First-principles data

We ran r²SCAN on a neutral O vacancy in cadmium palladium oxide CdPdO2 (space group #53) and found that its vacancy-induced change in total magnetic moment is 0.00 μB.
We ran r²SCAN+rVV10 on a neutral S vacancy in Zn5Te4S (space group #44) and found that its vacancy-induced change in total magnetic moment is 0.00 μB.